According to PW91, the (010) surface plane of monoclinic TiSiN2O (Cc) (11.6 Å slab) has a calculated band gap of 1.81 eV.

At the PBE level, Hf replacing Cr in fluorite-type chromium(II) hydride (1 of 8 replaced) (remark: not the ground state; doubtful) shows a net spin moment of the cell of 7.332 μB.